First-principles data

Experimentally, the interface of GaAs with AlAs has a conduction band offset of 0.29 eV (AlAs's edge is the higher, 300 K). We ran r2SCAN+rVV10 with HSE06 band edges on F-43m AlAs(110) on F-43m GaAs(110) (remark: this method missed its lab check) and found that its conduction offset (film less substrate) is 0.03 eV. We ran r2SCAN+rVV10 with dielectric-dependent hybrid r2SCAN band edges on the cubic CdSe(110)/AlSb(110) heterojunction (remark: this method missed its lab check) and found that its conduction offset (film less substrate) is -1.23 eV.